Computed values

Within transition-state theory on ωB97M-V//r2SCAN+rVV10, the reaction O-H* + HfCp(NMe2)3 → O-Hf(C5H5)(NMe2)2* + HNMe2 (HfCp(NMe2)3 = (cyclopentadienyl)tris(dimethylamido)hafnium) at a full inhibitor layer of butylphosphonic acid (bound by BuPO3H2 + OH* → PC4H10O3* + H2O; 3.3 per nm²) on amorphous HfO2 surface bearing 6.7 OH groups per nm² (10 Pa gas pressure, 1.19 nm² cell) (remark: not checked against measurements; from a constrained structure, not a true saddle; one patch of a glass that a learned potential made; with estimated vibrations) is found to have a log10 of the rate constant from the adsorbed state in s⁻¹ at 250 °C of -36.8. The reaction RuCpEt(CO)2 → Ru(C5H5)Et(CO)* + CO (RuCpEt(CO)2 = dicarbonyl(cyclopentadienyl)(ethyl)ruthenium) at a full inhibitor layer of (dimethylamino)trimethylsilane (bound by SiMe3(NMe2) + H* → SiC3H9* + C2H7N; 2.8 per nm²), less one molecule per cell, on amorphous SiO2 with 4.1 OH per nm² (1.45 nm² cell, gas at 10 Pa) was studied in transition-state theory on rev-vdW-DF2//r2SCAN+rVV10 (remark: not checked against measurements; one patch of a glass that a learned potential made; the slab has a lower form; with estimated vibrations), where its log10 of the rate constant from the adsorbed state in s⁻¹ at 250 °C equals -9.9. Within transition-state theory on HSE06-D3(BJ)//r2SCAN+rVV10, the reaction N-H* + butanal → N-(butanal·H)* on non-crystalline Si3N4 with 4.3 surface NH2 and 4.3 surface NH per square nanometer (10 Pa gas pressure, 1.16 nm² cell) (remark: r2SCAN+rVV10 missed its lab check on sticking probabilities; its edge-sharing tetrahedra may be unusually reactive; one patch of a glass that a learned potential made; the slab has a lower form; with estimated vibrations) is found to have a log10 of the rate constant from the adsorbed state in s⁻¹ at 250 °C of 3.6. Within transition-state theory on optB88-vdW//r2SCAN+rVV10, the reaction [C5H7O2]* + MoO2Cl2 → Cl* + [C5H7O2]MoO2Cl* at a full inhibitor layer of acetylacetone (enol) (bound by Hacac → C5H7O2* + ½ H2; 2.7 per nm²) on bare W(110) surface (10 Pa gas pressure, 1.48 nm² cell) (remark: not checked against measurements; an unconfirmed saddle; the top may be a constrained point on the way into the layer; with estimated vibrations) is found to have a log10 of the rate constant from the adsorbed state in s⁻¹ at 400 °C of 3.4. The reaction HfCp(NMe2)3 → Hf(C5H5)(NMe2)2* + NMe2* (HfCp(NMe2)3 = (cyclopentadienyl)tris(dimethylamido)hafnium) at a full inhibitor layer of butanethiol (bound by BuSH → C4H9S* + ½ H2; 6.1 per nm²), less one molecule per cell, on bare Cu(111) surface (10 Pa gas pressure, 1.48 nm² cell) was studied in transition-state theory on rev-vdW-DF2//r2SCAN+rVV10 (remark: not checked against measurements; a surface atom is drawn up, over an unknown barrier; from a constrained structure, not a true saddle; its electronic state is in doubt; with estimated vibrations), where its log10 of the rate constant from the adsorbed state in s⁻¹ at 250 °C equals -27.5. The reaction [C4H9S]* + Ru(EtCp)2 → EtCp* + [C4H9S]Ru(EtCp) (Ru(EtCp)2 = bis(ethylcyclopentadienyl)ruthenium) at a full inhibitor layer of butanethiol (bound by BuSH + OH* → C4H9S* + H2O; 5.2 per nm²), less one molecule per cell, on amorphous InGaZnO4 surface bearing 6.9 OH groups per nm² (10 Pa gas pressure, 1.16 nm² cell) was studied in transition-state theory on HSE06-D3(BJ)//r2SCAN+rVV10 (remark: not checked against measurements; a lower path may exist; from a constrained structure, not a true saddle; one patch of a glass that a learned potential made; the slab has a lower form; with estimated vibrations), where its log10 of the rate constant from the adsorbed state in s⁻¹ at 250 °C equals -36.0. The reaction Ru(PhEt)(Et-chd) → Ru(PhEt)* + Et-chd* (Ru(PhEt)(Et-chd) = (1-ethyl-1,4-cyclohexadiene)(ethylbenzene)ruthenium) at a full inhibitor layer of butylphosphonic acid (bound by BuPO3H2 → PC4H10O3* + ½ H2; 5.7 per nm²), less one molecule per cell, on bare Ru(0001) (1.57 nm² cell, gas at 10 Pa) was studied in transition-state theory on rev-vdW-DF2//r2SCAN+rVV10 (remark: not checked against measurements; from a constrained structure, not a true saddle; its electronic state is in doubt; the inhibitors move aside, over an unknown barrier; the reference layer relaxed to a lower form; with estimated vibrations), where its log10 of the rate constant from the adsorbed state in s⁻¹ at 250 °C equals -61.7. Within transition-state theory on optB88-vdW//r2SCAN+rVV10, the reaction Ru(tmm)(CO)3 → Ru(tmm)(CO)2* + CO (Ru(tmm)(CO)3 = tricarbonyl(trimethylenemethane)ruthenium) at a full inhibitor layer of butanethiol (bound by BuSH + OH* → C4H9S* + H2O; 3.8 per nm²) on disordered RuO2 on Ru(0001) with an OH density of 3.8 nm⁻² (ruthenium native-oxide model) (10 Pa gas pressure, 1.57 nm² cell) (remark: not checked against measurements; a higher saddle may lie on the way; from a constrained structure, not a true saddle; its electronic state is in doubt; one patch of a glass that a learned potential made; other bonds change too; the true top may be higher; with estimated vibrations) is found to have a log10 of the rate constant from the adsorbed state in s⁻¹ at 250 °C of -17.5. Within transition-state theory on rev-vdW-DF2//r2SCAN+rVV10, the reaction [C6H6N]* + MoCl5 → Cl* + [C6H6N]MoCl4 at a full inhibitor layer of aniline (bound by aniline + OH* → C6H6N* + H2O; 4.2 per nm²), less one molecule per cell, on Cu2O(100) with 5.6×10¹⁴ cm⁻² bridging OH (copper native oxide model) (10 Pa gas pressure, 1.43 nm² cell) (remark: not checked against measurements; a structure isn't fully relaxed; from a constrained structure, not a true saddle; the adsorbed precursor is ionized, so this holds only at about one per cell; with estimated vibrations) is found to have a log10 of the rate constant from the adsorbed state in s⁻¹ at 400 °C of 0.3. Within transition-state theory on ωB97M-V//r2SCAN+rVV10, the reaction Zr(NMe2)4 → Zr(NMe2)3* + NMe2* (Zr(NMe2)4 = tetrakis(dimethylamido)zirconium) on amorphous Al2O3 with 7.2 OH per nm² (1.11 nm² cell, gas at 10 Pa) (remark: r2SCAN+rVV10 missed its lab check on sticking probabilities; crowded by its periodic images; includes a surface proton's move; one patch of a glass that a learned potential made; other bonds change too; the saddle may be that of another motion; the slab has a lower form; with estimated vibrations) is found to have a log10 of the rate constant from the adsorbed state in s⁻¹ at 250 °C of 0.7. Within transition-state theory on optB88-vdW//r2SCAN+rVV10, the reaction Ru(cymene)(chd) → C16H21Ru* + H* (by C-H scission; Ru(cymene)(chd) = (1,3-cyclohexadiene)(p-cymene)ruthenium) on amorphous WO3 with 4.1 × 10¹⁴ OH/cm² (model of W native oxide) (10 Pa gas pressure, 1.46 nm² cell) (remark: r2SCAN+rVV10 missed its lab check on sticking probabilities; a lower path may exist; an electron probably moves on adsorption; one patch of a glass that a learned potential made; the adsorbed molecule is an ion; with estimated vibrations) is found to have a log10 of the rate constant from the adsorbed state in s⁻¹ at 250 °C of -0.8. The reaction [C4H10N]* + MoO2Cl2 → Cl* + [C4H10N]MoO2Cl* at a full inhibitor layer of butylamine (bound by BuNH2 → C4H10N* + ½ H2; 5.9 per nm²) on bare Mo(110) surface (10 Pa gas pressure, 1.54 nm² cell) was studied in transition-state theory on rev-vdW-DF2//r2SCAN+rVV10 (remark: not checked against measurements; from a constrained structure, not a true saddle; the adsorbed precursor is ionized, so this holds only at about one per cell; the top may be a constrained point on the way into the layer; with estimated vibrations), where its log10 of the rate constant from the adsorbed state in s⁻¹ at 400 °C equals -8.4. The reaction AcOH → OAc* + H* (by O-H scission; AcOH = acetic acid) on amorphous MoO3 surface bearing 4.1 OH groups per square nanometer, a model of the native oxide on Mo metal (10 Pa gas pressure, 1.46 nm² cell) was studied in transition-state theory on HSE06-D3(BJ)//r2SCAN+rVV10 (remark: r2SCAN+rVV10 missed its lab check on sticking probabilities; a lower path may exist; one patch of a glass that a learned potential made; with estimated vibrations), where its log10 of the rate constant from the adsorbed state in s⁻¹ at 250 °C equals 6.8. Within transition-state theory on rev-vdW-DF2//r2SCAN+rVV10, the reaction O-H* + HfCp2Me2 → O-Hf(C5H5)Me2* + CpH (HfCp2Me2 = bis(cyclopentadienyl)dimethylhafnium) on amorphous Ta2O5 with 4.7 OH per nm² (1.27 nm² cell, gas at 10 Pa) (remark: this method missed its lab check on sticking probabilities; one patch of a glass that a learned potential made; the slab has a lower form; with estimated vibrations) is found to have a log10 of the rate constant from the adsorbed state in s⁻¹ at 250 °C of 0.2.